Calculated properties

An In atom (neighbours O at 2.04, 2.14, 2.17 and 2.51 Å; H at 1.72 Å; nearest metal Zn at 3.09 Å; 1.72 Å from the defect) at an O vacancy holding one H (charge -1; as H on metal; the missing O was bonded to 2 In and 1 Zn; nearest metals In at 1.9 Å, Zn at 2.2 Å, In at 2.2 Å, Ga at 3.3 Å and Ga at 3.6 Å) in am-InGaZnO4 was studied in LAK on r2SCAN geometries (remark: such values missed their lab check, which had only other elements; a learned potential made the glass; it may ionize in a larger cell; metals trap two of the electrons, and in HSE06 such forms are almost never as stable as charge +1; includes a lasting rearrangement of the glass), where its quadrupole coupling C_Q of ¹¹⁵In equals -335 MHz and its field-gradient asymmetry η equals 0.72.